crystal & symmetry & case & functional & theoretical band gap [eV] \\
\hline
rhombohedral Mg2Pb3S3Se2 & #166 & - & DFT-HSE06 & 1.0 \\
HfZr2N & C2 & +0.5% uniaxial strain along [100] & DFT-HSE06 & 0.0 \\
monoclinic AlBiSe & #11 & ε_[010] = +2.4%, uniaxial & SCAN & 0.9 \\
HfTiRuPtSb2 & Cc & +2.4% uniaxial strain along [010], other dimensions held & DFT-r2SCAN & 1.1 \\